crystal	symmetry	case	theory	remark	result
InGa5PSb5	P3m1	neutral Va_Ga (site 5 of 5), 36-atom cell	vdW-DF2	doubtful	net spin magnetic moment per cell 0.377 μB; largest single-site spin moment (m_max) 0.067 μB
FrRuF6	R-3m	neutral F_i, 24-atom cell	r²SCAN+D3(BJ)-ATM	-	net spin magnetic moment per cell 10 μB; largest single-site spin moment (m_max) 1.839 μB
chalcopyrite ZnSnAs2	I-42d	Ta substituting for Zn, 10% Ta	GGA-PBEsol	-	net spin magnetic moment per cell 1.081 μB; largest single-site spin moment (m_max) 0.403 μB
B2 PdCu	Pm-3m	-	GGA-PBEsol	-	DOS near E_F (about ±0.4 eV) 1.122 states/eV per atom
TaNbSi3C5	P3m1	W_Ta, 1 in 4	HSE	-	DOS near E_F (about ±0.4 eV) 0.245 states/eV per atom
CrMnSb2O8	Cmmm	-	GGA-PBEsol	not the ground state	formation energy from the elements -1.59 eV/atom
Hf3Te	I-4	-	MS1	-	calculated band gap 0.00 eV
Ta3WCo6	P1	-	GGA-PBEsol	-	volume per atom 12.8 A^3/atom
Pb4Cd3Te2SSe4	Cm	-	GGA-PBEsol	-	mean S–neighbor distance (6 nearest neighbors) 2.924 angstrom; mean Te–neighbor distance (6 nearest neighbors) 3.085 angstrom
HfNbTi3C5	I4mm	neutral Va_C (next to 6 Ti), 50-atom cell	r²SCAN	-	average outward relaxation of the first-neighbor shell around the defect 0.123 angstrom; largest displacement of a host atom 0.136 angstrom
tantalum monoxide(110) surface	Pm-3m	15.8 Å film	GGA-PBEsol	-	E_vac − E_F 3.53 eV
SrPbCu4O6	C2/m	-	r²SCAN	-	mean Sr–neighbor distance (8 nearest neighbors) 2.642 angstrom; mean Pb–neighbor distance (8 nearest neighbors) 2.674 angstrom
bismuth phosphate	Cmcm	Se_O (site 2 of 2), 12.5% Se	HSE	-	lattice constant a 6.989 angstrom; b-axis lattice constant 6.702 angstrom; cell length c 8.767 angstrom; mean distance between the dopant and the closest atom 2.204 angstrom; volume change per atom 25.57 %
Ta2Pd9Te	P4/mmm	neutral O_i, 24-atom cell, from the pure elements	MACE-MPA-0 (machine-learned potential)	-	defect formation energy -0.84 eV
RuCoAl2	Cmmm	-	HSE	-	DOS near E_F (about ±0.4 eV) 0.303 states/eV per atom
PrAgSb2	P4/nmm	-	HSE12	-	net magnetic moment μ 0.51 μ_B/atom
CaPdPtGe2	I-4m2	-	GGA-PBEsol	without LO-TO splitting	highest phonon wavenumber at q = 0 (without LO–TO splitting) 244 cm-1
GaAlNAs	P2221	(110) surface, 7.1 Å film	DFT-LDA	doubtful: it includes the strain energy of another functional's geometry	surface formation energy 0.48 J m⁻²
Co3Pt2Ni3	P-4m2	-	GGA-PBEsol	-	DOS near E_F (about ±0.4 eV) 1.234 states/eV per atom; spin polarization P close to the Fermi level -54.81 %; largest single-site spin moment (m_max) 1.812 μB
Hf2Zr2NbS10	P-3m1	neutral S_Zr, 45-atom cell	r²SCAN+D3(BJ)	-	DOS near E_F (about ±0.4 eV) 0.204 states/eV per atom
Pt4CuGa(100) surface	C2/m	11.0 Å film	r²SCAN	-	DOS near E_F (about ±0.2 eV) 0.644 states/eV per atom
YHSe2	-	sheet	HSE	-	CBM depth below vacuum 3.87 eV
In2Te	-	(110) thin film, about 12 Å thick	DFT-LDA	-	DOS near E_F (about ±0.2 eV) 0.369 states/eV per atom
InGa2P2As	Pmm2	Si_As (next to 4 Ga), 1 in 4	GGA-PBEsol	-	energy of substitution 1.41 eV